Calculated properties

rhombohedral Li<sub>2</sub>Ca<sub>3</sub>Mg<sub>4</sub>C<sub>6</sub>P<sub>5</sub> (R3m) by r2SCAN → shear modulus 54 GPa, Young's modulus 131 GPa
TcSi (P-6m2) by r2SCAN → formation energy -0.49 eV per atom
Rb4Cu3MgF12 (Im-3) by r2SCAN → largest atomic moment 0.77 μB, magnetisation 0.13 T, lead of parallel spins over the best other order 3 meV per magnetic atom
Al6Sb4Te3 (Imm2), (001) surface by r2SCAN+rVV10 (remark: may be polar) → surface energy 0.42 J/m²